compound; symmetry; system; method; remark; result
metathesis reaction WCl₆ + BH₃ → WHCl₅ + BH₂Cl in the gas phase; -; -; transition-state theory with Eckart tunneling on PW6B95-D3(BJ)//ωB97X-D3(BJ) (ωB97X-V for some structures); "not checked against measurements; one step's saddle wasn't found in DFT"; "log10 of the rate constant in cm³ molecule⁻¹ s⁻¹ (100 °C, high-pressure limit) -14.5; log10 of the rate constant in cm³ molecule⁻¹ s⁻¹ (200 °C, high-pressure limit) -14.0; log10 of the rate constant in cm³ molecule⁻¹ s⁻¹ (300 °C, high-pressure limit) -13.6; log10 of the rate constant in cm³ molecule⁻¹ s⁻¹ (400 °C, high-pressure limit) -13.3"
amorphous InGaZnO4 of low density (5.53 g/cm³); -; "In atom (with a share of the trapped electrons; neighbours O at 2.14, 2.21, 2.24 and 2.36 Å; nearest metal Ga at 2.80 Å; 1.82 Å from the defect) at an O vacancy (charge 0; the missing O was bonded to 1 In, 1 Ga and 1 Zn; nearest metals Ga at 1.6 Å, In at 1.8 Å, Zn at 1.9 Å, Zn at 3.1 Å and Zn at 3.1 Å)"; HSE06 on r2SCAN geometries; "such values missed their lab check, which had only other elements; a learned potential made the glass; includes a lasting rearrangement of the glass"; "quadrupole coupling C_Q of ¹¹⁵In -213 MHz; field-gradient asymmetry η 0.36"
amorphous-phase In₂O₃; -; "In atom (bonded to 6 O; 2.90 Å from the defect) at interstitial H (charge -1; as a hydroxyl; nearest metals In at 2.6 Å, In at 2.7 Å, In at 2.8 Å, In at 2.9 Å and In at 3.0 Å)"; DFT (r2SCAN); "such values missed their lab check, which had only other elements; a learned potential made the glass; metals trap two of the electrons, and in HSE06 such forms are almost never as stable as charge +1; includes a lasting rearrangement of the glass; the sign means little, as η is near 1"; "quadrupole coupling C_Q of ¹¹⁵In 189 MHz; field-gradient asymmetry η 0.95"
wurtzite GaN; -; W at an interstitial site (Wᵢ), charge +3, spin 1/2, about Cs symmetry, nucleus: W with 5 N at 1.97 to 2.49 Å and 1 Ga at 2.40 Å, part of the defect and with the most spin; hybrid DFT (HSE06); -; "net spin on the atom (in its Voronoi cell) 0.852 electrons; net s spin on the atom (in its PAW sphere) 0.052 electrons; net d spin on the atom (in its PAW sphere) 0.772 electrons; net f spin on the atom (in its PAW sphere) -0.001 electrons"
(0001) face of β-Si₃N₄ bearing 6.0 NH₂ and 6.0 NH per 100 Å²; -; "reaction N-SiH3* + N → N-SiH2* + NH (hydrogen abstraction by a radical; following N-H* + SiH3(NiPr2) → N-SiH3* + HNiPr2; the grafted Si is bonded to one NH of the surface), 1.50 nm² cell"; RPBE//r2SCAN+rVV10; not checked against measurements; "activation barrier (from the adsorbed state) 0.21 eV; transition-state energy (relative to the separated reactants) 0.25 eV; reverse barrier (from the adsorbed products) 0.27 eV; overall barrier (largest rise from any state to a later one, desorption included) 0.25 eV"
amorphous indium gallium zinc oxide with an atomic ratio of In:Ga:Zn = 2:1:1; -; O atom (bonded to 3 In and 1 Zn at 1.95 to 2.24 Å), defect-free, quenched sample 6; r2SCAN with semicore states; "such values missed their lab check; a learned potential made the glass"; quadrupole coupling C_Q of ¹⁷O -1.83 MHz
decomposition of surface-bound Co(CH₃NC(CH₃)NCH₂) to adsorbed Co and adsorbed CH₃NC(CH₃)NCH₂ on cobalt (0001); -; -; harmonic transition-state theory on r2SCAN+rVV10//rev-vdW-DF2; the same calculation in rev-vdW-DF2 missed its lab check on barriers; "log10 of the forward rate constant in s⁻¹ (200 °C) 5.0; log10 of the forward rate constant in s⁻¹ (300 °C) 6.3; log10 of the forward rate constant in s⁻¹ (400 °C) 7.2; log10 of the backward rate constant in s⁻¹ (300 °C, per site at unit coverages) 10.7"
amorphous indium gallium zinc oxide with an atomic ratio of In:Ga:Zn = 2:2:1; -; "O atom (bonded to 3 In and 1 Ga; 3.73 Å from the defect) at interstitial H (charge -1; as a hydroxyl; nearest metals In at 2.6 Å, In at 2.6 Å, In at 2.7 Å, Ga at 2.8 Å and In at 2.8 Å)"; HSE06 on r2SCAN geometries; "such values missed their lab check; a learned potential made the glass; it may ionize in a larger cell; metals trap two of the electrons, and in HSE06 such forms are almost never as stable as charge +1"; quadrupole coupling C_Q of ¹⁷O -3.19 MHz
HfO₂ with the monoclinic P21/c structure and 6.25% cationic substitution by Ti; -; clamped to the polar phase's (001) plane at -2% biaxial strain, in its own lowest orientation, one quasi-random Hf30Ti2O64 cell; HSE06 on r2SCAN+rVV10 geometries; not checked against measurements; energy relative to the polar Pca21 film -62.3 meV per formula unit
RuCl₂(CO) on Ru(0001); -; -; optB88-vdW//rev-vdW-DF2; "the same calculation in rev-vdW-DF2 missed its lab check; some starts fell apart, so it may be short-lived"; formation energy (against Ru(s), CH4(g), H2O(g), HCl(g) and H2(g)) -0.71 eV
reaction NbOF₂(g) → NbF₂(g) + O(g); -; -; r2SCAN-D4//ωB97X-D3(BJ); not checked against measurements; bond dissociation energy at 0 K 7.36 eV
O vacancy near the amorphous SiO₂/amorphous InGaZnO₄ interface (model 2); -; 2.1 Å into the amorphous InGaZnO4 from interface 2, total charge 0, reaction: the O vacancy + H2 → 2 H on its cations; r2SCAN+rVV10; "one path at one site in one model; the H2 is bound to the site; a lower spin state wasn't relaxed; not checked against measurements"; reverse barrier 1.07 eV
CH₄ adsorbed on a bare GaAs(110) slab; -; coverage 0.74 per nm², intact; r2SCAN+rVV10; this method missed its lab check; adsorption energy (negative if bound) -0.19 eV
4H-SiC; P63mc; Tc on Si's site, on the hexagonal site of Si, net spin 1 μB at charge 0 and 0 μB at charge -1; r2SCAN + one-dimensional multiphonon theory with HSE06 coupling; "other routes probably dominate; such values missed their lab check badly, and real capture can be far faster"; direct multiphonon capture cross-section at 300 K (electron capture at charge 0) 1.3e-17 cm²
H-covered Si(110); -; "reaction Si2H6(g) + H* → Si2H5* + H2(g) (exchange with a surface group; the molecule's Si atom gives one of its own H atoms to the leaving group, and takes the surface's) at a surface Si atom, 1.25 nm² cell"; transition-state theory on HSE06-D3(BJ)//r2SCAN+rVV10; not checked against measurements; log10 of the rate constant of crossing the barrier in s⁻¹ (from the adsorbed state, 800 °C) 3.6
antipolar o-ZrO₂ (100) film (Pbca, freestanding, 6 cation layers thick); -; indexed on a 10.1 × 5.3 × 5.1 Å cell, with 2 × (O replaced by NH) on each face per 27 Å² cell; PBEsol on r2SCAN+rVV10 geometries; "not checked against measurements; sensitive to the arrangement of H"; magnitude of the difference between its faces' vacuum levels 0.00 eV
CH₃CH₂CH₂CH(ads) → CH₃CH₂CH₂C(ads) + H(ads) on Al₃Sc(111) with mixed Al/Sc termination; -; -; r2SCAN+rVV10//rev-vdW-DF2; the same calculation in rev-vdW-DF2 missed its lab check; activation barrier from the adsorbed reactant 1.36 eV
self-trapped holes (a peroxide at charge +2) in amorphous In-Ga-Zn oxide (In:Ga:Zn = 10:1:1); -; on atoms within a few Å of an O site at the top of the valence band, originally bonded to Ga at 1.90 Å, Zn at 2.07 Å, In at 2.20 Å, In at 2.27 Å; DFT (r2SCAN); "a learned potential made the glass; not checked against measurements, and a related check on crystals missed; one site in one model"; "transition level below conduction band (+2/0) 0.83 eV; transition level above valence band (+2/0) 0.06 eV"
an isolated pair of neutral Li and Xe atoms; -; lowest electronic state found, relative to the separate atoms; scalar-relativistic r2SCAN; not checked against measurements; "interaction energy (0.1 Å apart) 10757.8 eV; interaction energy (0.125 Å apart) 7446.1 eV; interaction energy (0.15 Å apart) 5450.0 eV; interaction energy (0.2 Å apart) 3235.6 eV; interaction energy (0.25 Å apart) 2055.4 eV; interaction energy (0.3 Å apart) 1366.4 eV"
F on O's site in amorphous In-Zn oxide (In:Zn = 2:1); -; at an O site originally bonded to Zn at 1.90 Å, In at 2.05 Å, In at 2.08 Å; hybrid DFT (HSE06); "a learned potential made the glass; not checked against measurements; one site in one model"; "reaction energy of filling the O vacancy (negative if favourable) (from ½F2, charge 0 when empty and +1 when filled, Fermi level at the conduction band minimum) -4.13 eV; reaction energy of filling the O vacancy (negative if favourable) (from ½F2, charge +2 when empty and +1 when filled, Fermi level at the conduction band minimum) -3.55 eV"
pseudomorphic Al/Nb(110); -; -; DFT (PBEsol); the same calculation in r2SCAN+rVV10 missed its lab check on wetting; "energy per atom to add monolayer 1 from the unstrained bulk metal (negative if it wets) -0.71 eV; energy per atom to add monolayer 2 from the unstrained bulk metal -0.05 eV; energy per atom to add monolayer 3 from the unstrained bulk metal 0.04 eV; change in surface energy from the first monolayer, against the bulk metal -1.51 J/m²; binding energy per atom of the first monolayer against free atoms (positive if bound) 4.52 eV; energy per atom to bury the first monolayer under the substrate's top layer 0.55 eV"
amorphous oxide of In and Ga in the atomic ratio 3:1; -; In atom (bonded to 6 O at 2.12 to 2.32 Å), defect-free, quenched sample 2; DFT (r2SCAN); "such values missed their lab check, which had only other elements; a learned potential made the glass"; "quadrupole coupling C_Q of ¹¹⁵In -195 MHz; field-gradient asymmetry η 0.79"
ytterbium-doped HfO₂ in the polar Pca2_1 phase, Yb on 12.5% of cation sites with compensating V_O on 3.12% of O sites; -; stress-free, one quasi-random Hf28Yb4O62 cell; DFT (r2SCAN); not checked against measurements; "lattice constant a 5.251 Å; lattice constant b 5.060 Å; lattice constant c 5.112 Å"
clean TiN(100); -; "reaction [C2F3O2]* + Ru(tmm)(CO)3 → [C2F3O2]Ru(tmm)(CO)2* + CO (Ru(tmm)(CO)3 = tricarbonyl(trimethylenemethane)ruthenium) at a full inhibitor layer of CF3COOH (bound by CF3COOH → C2O2F3* + ½ H2; 5.6 per nm²), 1.78 nm² cell, gas at 10 Pa"; transition-state theory on optB88-vdW//r2SCAN+rVV10; "not checked against measurements; from a constrained structure, not a true saddle; its electronic state is in doubt; with estimated vibrations"; log10 of the rate constant of the reaction from the adsorbed state in s⁻¹ (250 °C) -63.1